The (110) facet of Sc₅CoNi₄ in No. 123 (slab thickness = 6.6 Å) was studied in DFT (PBEsol), where its surface energy equals 1.58 J/m².

The (010) surface of TaNbMoP3 in Amm2 (4.9 Å film) was studied in r2SCAN+SOC (remark: doubtful: it includes the strain energy of another functional's geometry), where its surface energy equals 2.35 J/m².

The (010) facet of Sc₃SiTe₂ in No. 12 (slab thickness = 12.0 Å) was studied in r2SCAN+SOC (remark: doubtful: it includes the strain energy of another functional's geometry), where its surface energy equals 1.42 J/m².

Within SevenNet-0 (machine-learned potential), the (100) facet of Y₂Cr₂CSi₂ in No. 12 (slab thickness = 12.8 Å) is found to have a surface energy of 2.09 J/m².